Calculated properties

I loss from adsorbed cyclo[C(CH3)(SiI2)CHCHCHCH] to give adsorbed cyclo[C(CH3)(SiI)CHCHCHCH] and adsorbed I on Sc/Si-terminated ScSi(010) (axes ordered c < a < b) by rev-vdW-DF2 (remark: further bonds break past the saddle) → Si-I distance in the transition state (breaking bond) 2.90 Å, magnitude of the transition state's imaginary frequency (rigid slab) 53 cm-1, net Bader charge on the adsorbate in the transition state -1.05 e, zero-point correction to the forward barrier -0.01 eV